Computed values

compound; method; remark; result
melt-quenched amorphous 66.7SiO2–23.3B2O3–10Al2O3 (mol%); r²SCAN; a learned potential made the glass; static dielectric constant 3.96
a-Fe71B13Si11P5; r²SCAN; a learned potential made the glass; "mass density (ρ) 6.908 g/cc; mean coordination number (MCN) 12.1; mean bond distance 2.506 Å; energy of formation from the elements -0.0718 eV atom⁻¹"
melt-quenched amorphous 80Ta2O5–12Al2O3–8Nb2O5 (mol%); r2SCAN with HSE06's shift; a learned potential made the glass; "theoretical optical band gap (Tauc) 4.61 eV; index of refraction at 633 nm 2.061"
melt-quenched amorphous Si0.77B0.23O0.79N0.73; r2SCAN with HSE06's shift; a learned potential made the glass; "theoretical optical band gap (Tauc) 5.32 eV; index of refraction at 633 nm 1.711"